* Ca-La-Pt-Zn compound CaLaPtZn (Amm2): r2SCAN meta-GGA mean Bader charge (Ca) 1.34 e, mean Bader charge (La) 1.37 e, mean Bader charge (Pt) -1.85 e, mean Bader charge (Zn) -0.86 e
* strontium iron niobium oxide Sr3Fe2NbO9 (P-3m1): r²SCAN+U mean Bader charge (Sr) 1.64 e, mean Bader charge (Fe) 1.97 e, mean Bader charge (Nb) 2.82 e, mean Bader charge (O) -1.30 e
* cesium potassium sulfide CsKS (Pnma): r²SCAN+rVV10 mean Bader charge (Cs) 0.74 e, mean Bader charge (K) 0.77 e, mean Bader charge (S) -1.51 e
* yttrium manganese germanide Y2Mn3Ge5 (Ibam): r2SCAN meta-GGA mean Bader charge (Y) 1.68 e, mean Bader charge (Mn) 0.27 e, mean Bader charge (Ge) -0.83 e
* radium bismuth iridium oxide Ra2BiIrO6 (Fm-3m): r2SCAN meta-GGA mean Bader charge (Ra) 1.62 e, mean Bader charge (Bi) 1.99 e, mean Bader charge (Ir) 1.99 e, mean Bader charge (O) -1.20 e
* Ag4Sn2Te5 (R-3m): r²SCAN+rVV10 mean Bader charge (Ag) 0.15 e, mean Bader charge (Sn) 0.72 e, mean Bader charge (Te) -0.41 e
* Ba-Ag-In compound BaAg6In12 (R-3m): r2SCAN meta-GGA mean Bader charge (Ba) 1.31 e, mean Bader charge (Ag) -0.45 e, mean Bader charge (In) 0.12 e
* Cu1 O6 Sn1 Te1 (C2/c): r²SCAN+U mean Bader charge (Cu) 1.35 e, mean Bader charge (Sn) 2.58 e, mean Bader charge (Te) 3.40 e, mean Bader charge (O) -1.22 e
* Rb-Au-Cd compound Rb4Au3Cd (Pmm2): r2SCAN meta-GGA mean Bader charge (Rb) 0.72 e, mean Bader charge (Au) -0.87 e, mean Bader charge (Cd) -0.29 e
* Zr4Bi2AsP (P-3m1): r2SCAN meta-GGA mean Bader charge (Zr) 1.53 e, mean Bader charge (Bi) -1.19 e, mean Bader charge (As) -1.81 e, mean Bader charge (P) -1.95 e
* La-Ni-Cu compound La3Ni2Cu9 (Immm): r2SCAN meta-GGA mean Bader charge (La) 1.42 e, mean Bader charge (Ni) -0.36 e, mean Bader charge (Cu) -0.39 e
* Mg-Pd-In compound MgPd6In8 (R-3): r2SCAN meta-GGA mean Bader charge (Mg) 1.59 e, mean Bader charge (Pd) -0.88 e, mean Bader charge (In) 0.46 e
* CrZrO4 (P1): r²SCAN+U mean Bader charge (Cr) 2.09 e, mean Bader charge (Zr) 2.73 e, mean Bader charge (O) -1.21 e
* Pd5Pt4Zn (Pmmm): r2SCAN meta-GGA mean Bader charge (Pd) 0.03 e, mean Bader charge (Pt) -0.18 e, mean Bader charge (Zn) 0.56 e
* rubidium sodium silver arsenide Rb3NaAg2As2 (Pm): r²SCAN+rVV10 mean Bader charge (Rb) 0.72 e, mean Bader charge (Na) 0.81 e, mean Bader charge (Ag) -0.25 e, mean Bader charge (As) -1.23 e
* Co-Ir compound Co5Ir3 (Cmmm): r2SCAN meta-GGA mean Bader charge (Co) 0.38 e, mean Bader charge (Ir) -0.63 e